Task: estimate the r2SCAN molecular dynamics result for one impact of a neutral 25 eV Ne atom on MoS2 monolayer (incident along the normal, aimed at a point 0.1 Å from the highest Mo atom, on a line that passes 1.77 Å from S at the top and 1.80 Å from S at the top, slab at 0 K) (remark: one trajectory, not a mean).
Answer: kinetic energy of the atoms that stay (at the run's end, after 701 fs) 8.12 eV, gain in potential energy (at the run's end, after 701 fs) 4.71 eV and energy carried off by the damping that stands for the surrounding solid (at the run's end, after 701 fs) 4.00 eV

Q: What does r2SCAN molecular dynamics give for one impact of a neutral 25 eV Ne atom on F/Si(100)-(2×1) (two F per dimer, one on each atom) (incident along the normal, aimed at a point 0.1 Å from the highest Si atom, on a line that passes 0.59 Å from F 1.5 Å above the top and 0.10 Å from Si at the top, slab at 0 K) (remark: one trajectory, not a mean)?
A: The kinetic energy of the atoms that stay (at the run's end, after 447 fs) is 5.61 eV, the gain in potential energy (at the run's end, after 447 fs) is 8.45 eV and the energy carried off by the damping that stands for the surrounding solid (at the run's end, after 447 fs) is 9.73 eV.

Q: What does r2SCAN molecular dynamics give for one impact of a neutral 50 eV Ar atom on adsorbate-free Si0.5Ge0.5(100) with p(2×2) dimer buckling (incident along the normal, aimed at a point 0.1 Å from the highest Si atom, on a line that passes 0.10 Å from Si 0.9 Å below the top and 1.97 Å from Ge 3.1 Å below the top, slab at 0 K) (remark: the slab is thin for this impact; one trajectory, not a mean)?
A: The kinetic energy of the atoms that stay (at the run's end, after 592 fs) is 6.13 eV, the gain in potential energy (at the run's end, after 592 fs) is 20.80 eV and the energy carried off by the damping that stands for the surrounding solid (at the run's end, after 592 fs) is 19.65 eV.